crystal; space group; system; method; remark; result
(100) surface of silicon, initially bare with p(2×2) buckled dimers, after addition of 10.2 chlorine atoms per square nanometer; -; one impact of a neutral 50 eV Ar atom, incident along the surface normal, impact point 0.1 Å from the centre of the widest gap among the topmost atoms, path 0.29 Å from Cl at 1.1 Å below the top and 0.60 Å from Si at 3.0 Å below the top, substrate at 0 K, depths relative to the highest host atom, positive downward; r2SCAN molecular dynamics; one trajectory, not a mean; "r(projectile–nearest atom) at t = 0.8 fs 3.66 angstrom; r(projectile–nearest atom) at t = 5 fs 3.01 angstrom; r(projectile–nearest atom) at t = 9.2 fs 2.37 angstrom; r(projectile–nearest atom) at t = 13.5 fs 1.76 angstrom; r(projectile–nearest atom) at t = 18.8 fs 1.36 angstrom; r(projectile–nearest atom) at t = 20.1 fs 1.39 angstrom"
Sc adatom on freestanding h-BN (monolayer) with a four-atom pore, made by removing one N and its three neighbours, with each of the 6 rim atoms capped by a single H; -; -; HSE06+rVV10 on r2SCAN+rVV10 geometries; the same calculation in r2SCAN+rVV10 missed its lab check; "relative energy of the permeation transition state (reference: isolated atom) 0.62 eV; energy of the penetration transition state referenced to the adatom on the pristine sheet 0.91 eV"
splitting of surface-bound CH3C(CH2)NH2 into surface-bound CH2C(CH2)NH2 and one hydrogen adatom on the nickel/silicon-terminated (010) face of NiSi (b the shortest axis, c the longest); -; -; harmonic transition-state theory on RPBE//rev-vdW-DF2; a much lower path may exist; "log10(k1/s⁻¹), forward step, T = 200 °C 0.4; log10(k1/s⁻¹), forward step, T = 300 °C 2.8; log10(k1/s⁻¹), forward step, T = 400 °C 4.4; log10 kb (s⁻¹ per site, unit coverages) at 300 °C 3.3; log₁₀ of the surface reaction probability per collision from the gas phase at 300 °C -6.5"
2H-aluminum nitride; -; Y_Al–B_Al complex, charge +1, spin 1/2, about Cs symmetry, nucleus: Al with 4 N at 1.87 to 1.94 Å, 1.94 Å from the atom with the most spin; DD-PBE0 on HSE06 geometries; -; "²⁷Al quadrupolar coupling constant 6.69 MHz; Voronoi spin population of the atom 0.001 electrons"
wurtzite GaN; P63mc; Ca on Ga's site next to interstitial Li, charge 0, atom: Li with 3 N at 1.85 to 1.94 Å and 6 Ga at 2.26 to 2.44 Å, part of the defect; r²SCAN; -; QTAIM atomic charge of Li in the ground state 0.80 e
zirconium silicate; #141; Y_Zr–N_O complex, most stable configuration of each charge state; HSE06; "the supercell may bias an open shell's anisotropy; not checked against measurements"; "P_min (q = 0), lowest principal value of the elastic dipole tensor Pij (P > 0 for expansion) 11.8 eV; intermediate principal elastic dipole component, charge 0 (sign convention: positive = expansive) 16.2 eV; elastic dipole tensor, max. principal value (q = 0, > 0 for expansion) 18.7 eV"
bare Pt(111); -; "C atom (in C5MoO5; bonded to O and Mo) of reacted Mo(CO)6 (split into C5MoO5 (on Pt) and CO (on Pt)), coverage 0.94 per nm²"; r2SCAN on r2SCAN+rVV10 geometries; "other products may be lower; a charge-transfer final state, so the main line may lie higher"; "q_Bader(C) with the core hole (hole charge included) 0.36 e; gain in QTAIM electron population of the adsorbate due to the core hole (exaggerates the charge transfer) 0.97"
antiparallel (AP) bilayer with MgBr2 above ZrSe2 in the sliding transition from initial AbC AcB to final AbC BaC stacking; -; sites labeled bottom to top, uppercase for anions and lowercase for cations, strained to the same lattice parameter; optB86b-vdW; not checked against measurements; "lattice parameter 3.786 angstrom; electrostatic potential step change (top − bottom, in vacuum) -56.0 mV; half the magnitude of the change in 2D out-of-plane polarization on switching 0.248 pC/m"
NH2/NH-terminated β-Si3N4(0001) (6.0 NH2/nm², 6.0 NH/nm²); -; etch step (*N)2(*NH)Si(OH) + HF(g) + H2O(g) → (*N)2SiF(OH)···*NH2 + H2O(g) (HF adding across the Si-N back bond (to *NH), with H2O as the proton's relay), 1.50 nm² slab model; transition-state theory on HSE06-D3(BJ)//r2SCAN+rVV10 with a ωB97M-V cluster correction; "r2SCAN+rVV10 missed its lab check on barriers; a proton is already shared or passed in the adsorbed state; the products lie above the transition state; this method's largest rise lies between other states"; "log10 of the rate constant in s⁻¹ for passage from the adsorbed state through the TS at 25 °C -9.9; log10 of the rate constant in s⁻¹ for passage from the adsorbed state through the TS at 250 °C -0.6"
zinc blende gallium arsenide; -; Ta_Ga center, +2 charge state, 1 × 10²⁰ defects per cm³, excluding phonon scattering by free carriers; HSE06 (partly with r2SCAN force constants) + T-matrix and Boltzmann transport; "the same calculation in r2SCAN missed its lab check on dopants that give free carriers; the defect's scattering is probably a little low; from a small supercell, whose images affect the defect strongly"; "κL reduction at room temperature 55 %; defect contribution to the thermal resistivity at room temperature 26 m K/kW"
amorphous 2:1:3 indium-gallium-zinc oxide; -; "Zn atom (bonded to 4 O; 3.36 Å from the defect) at interstitial H (charge -1; as a hydroxyl; nearest metals Zn at 2.3 Å, Zn at 2.4 Å, Ga at 2.7 Å, Zn at 2.9 Å and Ga at 3.0 Å)"; HSE06 on r2SCAN geometries; "such values missed their lab check; a learned potential made the glass; it may ionize in a larger cell; metals trap two of the electrons, and in HSE06 such forms are almost never as stable as charge +1"; ⁶⁷Zn quadrupole coupling constant (C_Q) 13.9 MHz
AlInP2; #115; vanadium on the In site; HSE06; this method missed its lab check on levels; "E_ZPL (hole capture, initial charge -1) 1.62 eV; dFC (hole capture, initial charge state -1) 0.20 eV; ⟨ħω⟩ (h⁺ capture, initial q = -1) 37 meV; S (Huang–Rhys, lower bound) for h⁺ capture at q = -1 5.5; classical barrier for nonradiative hole capture in charge state -1 2.49 eV; luminescence band maximum for radiative capture of a hole by the defect with charge -1 1.42 eV"